formula, space group, case, functional, remark, result
monoclinic hafnium dioxide, "P2_1/c, monoclinic", "C-C pair (C_O–C_O), charge +2, at a 3-fold site of O, C1 symmetry, local vibrational mode: the only one, mainly a stretch of C-C", PBEsol at r2SCAN's lattice, "its lab check passed, but had no case like this", wave number within the harmonic approximation 1857 cm^-1
corundum (aluminium oxide), -, "Y-H pair (Y_Al–H_i), charge -1, C3 symmetry, local vibrational mode: the 2nd highest of 2, a bend or wag of H across its bonds to Al and Y, 2-fold degenerate", PBEsol at r2SCAN's lattice, -, wave number within the harmonic approximation 1134 cm^-1
(0001)-oriented β-Si3N4 with 6.0 NH2 and 6.0 NH surface species per nm², -, "band of the scissor of NH2 bonded to Si (one mode per cell) at the reacting site before the step N-MoCl4* + NH3 → N-MoCl3(NH2)* + HCl (earlier: MoCl5 binds at N-H and loses Cl as HCl; one surface proton had also moved), cell area 1.5 nm²", r2SCAN+rVV10, such values missed their lab check in r2SCAN+rVV10, wave number (harmonic) 1541 cm^-1; harmonic frequency of the deuterated isotopologue (D replacing H) 1147 cm^-1
amorphous SiO2 with 4.1 OH per nm², -, "band of the Si-O stretch of OH bonded to Si (mixed with the motion of the slab's own bonds; bend of OH bonded to Si; one mode per cell) at the reacting site after the step O-H* + SiHCl3 → O-SiHCl2* + HCl, 1.5 nm² cell", PBEsol, "such values missed their lab check in r2SCAN+rVV10; one small patch, and a learned potential made the glass; the product may have lower forms; less sure, as it couples to atoms that were held", wave number (harmonic) 941 cm^-1
4H-SiC, P63mc, "B on Si's site next to C on Si's site, 4H polytype, charge +1, C1 symmetry, local vibrational mode: the 5th highest of 5 found about its light atoms, mostly of atoms other than the defect's C and B, in a phonon gap", r2SCAN, "its lab check passed, but had no case like this; the structure may be metastable in r2SCAN; the structure changed as it relaxed; further local modes may be missing", wave number within the harmonic approximation 676 cm^-1; harmonic vibrational frequency with the defect's ¹¹B replaced by ¹⁰B 678 cm^-1
clean GaN(10-10), -, "band of the bend of NH bonded to three Ga (2 modes per cell) at the reacting site after the step H2O(g) → OH* + H* (at two bonded surface atoms (bare Ga and bare N)), cell area 1.3 nm²", rev-vdW-DF2, the product may have lower forms, intensity-weighted average harmonic wavenumber 926 cm^-1
silicon-I, -, "Ge-N pair (Ge_Si–N_Si), charge +1, C3v symmetry, local vibrational mode: the only one, 2-fold degenerate", r2SCAN, may depend on the cell's size and k-points, wave number within the harmonic approximation 525 cm^-1; harmonic frequency from the reduced set of displacements used to compare functionals 527 cm^-1
C, Fd-3m, "interstitial H, charge +1, C1 but nearly C2 symmetry, local vibrational mode: the 2nd highest of 2", PBEsol at r2SCAN's lattice, -, "harmonic vibrational frequency (96-site supercell, single k-point) 1958 cm^-1"
gaseous PtO(OH)⁻, -, "triplet, anion of: hydroxooxoplatinum", ωB97X-D3(BJ), -, "harmonic vibrational wavenumber (mode 1 of 6, in increasing order) 183 cm^-1; harmonic vibrational wavenumber (mode 2 of 6, in increasing order) 184 cm^-1; harmonic vibrational wavenumber (mode 3 of 6, in increasing order) 571 cm^-1; harmonic vibrational wavenumber (mode 4 of 6, in increasing order) 709 cm^-1; harmonic vibrational wavenumber (mode 5 of 6, in increasing order) 866 cm^-1; harmonic vibrational wavenumber (mode 6 of 6, in increasing order) 3868 cm^-1"
clean Si0.5Ge0.5(001)-2×1, -, "band of the antisymmetric Ge-H stretch of GeH3 bonded to Si (one mode per cell) at the reacting site after the step GeH4(g) → GeH3* + H* (at the two atoms of one dimer (bare Si and bare Si)), cell area 2.5 nm²", PBEsol, the product may have lower forms, wave number (harmonic) 2088 cm^-1
B1 magnesia, -, "B-F pair (B_Mg–F_O), charge +1, Cs symmetry, local vibrational mode: the 3rd highest of 3", RPBE at r2SCAN's lattice, "its lab check passed, but had no case like this", wave number within the harmonic approximation 764 cm^-1
gaseous RuOBr2⁻, -, "doublet, anion of: dibromooxoruthenium", ωB97X-D3(BJ), -, "harmonic vibrational wavenumber (mode 1 of 6, in increasing order) 62 cm^-1; harmonic vibrational wavenumber (mode 2 of 6, in increasing order) 94 cm^-1; harmonic vibrational wavenumber (mode 3 of 6, in increasing order) 167 cm^-1; harmonic vibrational wavenumber (mode 4 of 6, in increasing order) 222 cm^-1; harmonic vibrational wavenumber (mode 5 of 6, in increasing order) 294 cm^-1; harmonic vibrational wavenumber (mode 6 of 6, in increasing order) 1062 cm^-1"